At the DFT-r2SCAN level, tetragonal GdAg2 in I4/mmm shows a shear elastic modulus of 28.4 GPa, an elastic modulus of 76.1 GPa, a Poisson's ratio σ of 0.34, a crystal density of 9.49 g/cc, a modulus of hydrostatic compression of 78.1 GPa and a Ranganathan–Ostoja-Starzewski anisotropy index of 1.1.
According to DFT-r2SCAN, tetragonal ordered ZrPdCuGa0.5Al0.5 in P-4m2 has a shear elastic modulus of 31.9 GPa, an elastic modulus of 89.5 GPa, a Poisson's ratio σ of 0.40, a crystal density of 8.16 g/cc, a modulus of hydrostatic compression of 151 GPa and a Ranganathan–Ostoja-Starzewski anisotropy index of 1.5.
According to r2SCAN+U, orthorhombic NiPtO4 in Cmmm has a shear elastic modulus of 73.3 GPa, an elastic modulus of 194 GPa, a Poisson's ratio σ of 0.32, a crystal density of 8.43 g/cc, a modulus of hydrostatic compression of 174 GPa and a Ranganathan–Ostoja-Starzewski anisotropy index of 4.6.
At the DFT-r2SCAN level, orthorhombic Ta6W5Rh in Immm shows a shear elastic modulus of 107 GPa, an elastic modulus of 282 GPa, a Poisson's ratio σ of 0.32, a crystal density of 17.5 g/cc, a modulus of hydrostatic compression of 258 GPa and a Ranganathan–Ostoja-Starzewski anisotropy index of 0.10.
According to DFT-r2SCAN, Sr3CaPd in C2/m has a shear elastic modulus of 10.5 GPa, an elastic modulus of 26.4 GPa, a Poisson's ratio σ of 0.26, a crystal density of 3.14 g/cc, a modulus of hydrostatic compression of 18.2 GPa and a Ranganathan–Ostoja-Starzewski anisotropy index of 0.06.
According to DFT-r2SCAN, BiCu3O6 in Cmmm has a shear elastic modulus of 61.0 GPa, an elastic modulus of 163 GPa, a Poisson's ratio σ of 0.33, a crystal density of 7.36 g/cc, a modulus of hydrostatic compression of 158 GPa and a Ranganathan–Ostoja-Starzewski anisotropy index of 0.71.
At the DFT-r2SCAN level, SrCa2Ga3 in Cmmm shows a shear elastic modulus of 24.8 GPa, an elastic modulus of 61.2 GPa, a Poisson's ratio σ of 0.24, a crystal density of 4.02 g/cc, a modulus of hydrostatic compression of 38.5 GPa and a Ranganathan–Ostoja-Starzewski anisotropy index of 1.9.
At the DFT-r2SCAN level, Y5MgAg6 in Immm shows a shear elastic modulus of 25.3 GPa, an elastic modulus of 67.4 GPa, a Poisson's ratio σ of 0.33, a crystal density of 6.72 g/cc, a modulus of hydrostatic compression of 67.7 GPa and a Ranganathan–Ostoja-Starzewski anisotropy index of 0.23.